{"compound": "Cu2NiW", "space_group": "P4mm", "method": "HSE06", "remark": "without LO-TO splitting", "ω_max(Γ) [cm⁻¹]": 259}